First-principles data

| compound | space group | case | functional | remark | Si-29 contact hyperfine constant [MHz] | A$_{dip}$(²⁹Si) (A∥ = A$_{iso}$ + 2A_dip) [MHz] |
|---|---|---|---|---|---|---|
| diamond cubic Si | - | Co$_{i}$–Ga$_{Si}$ pair, charge 0, spin 1, about C3v symmetry, nucleus: Si with 4 Si at 2.35 to 2.36 Å, 4.52 Å from the atom with the most spin, mean of 3 alike | r2SCAN on HSE06 geometries | the isotropic part lacks core polarization | -4.37 | -0.58 |
| 4H-SiC | P63mc | B on C's site next to vanadium (V, which isn't a vacancy) on Si's site, 4H polytype, charge -1, spin 1/2, on the quasi-cubic site of C and the quasi-cubic site of Si, about Cs symmetry, nucleus: Si with 4 C at 1.86 to 1.89 Å, 3.11 Å from the atom with the most spin, mean of 2 alike | PBEsol on HSE06 geometries | a mean over unlike nuclei or directions; sensitive to the k-mesh; the isotropic part lacks core polarization | -47.5 | -1.56 |